First-principles data

CoTi (P4/mmm), constrained to the CoMn lattice by DFT (LDA) (remark: doubtful) => magnetic moment 0.05 Bohr magnetons per atom
Ag3As11 (Cm), ε_biax = -2% in the (001) plane by DFT-PBEsol (remark: doubtful: a label or description may not fit the structure that was computed) => ⟨σ∥⟩ (tension positive) -1.448 GPa
Sn2HgO2Cl2 (C2/m) by DFT (LDA) (remark: doubtful: it relaxed to a cell whose proportions differ from the given one's by over 8%) => formation energy from the elements -1.39 eV/atom
K3NbO4 (I4/mmm) by DFT-PBEsol (remark: without LO-TO splitting) => maximum zone-center phonon frequency (no LO-TO splitting) 756 cm⁻¹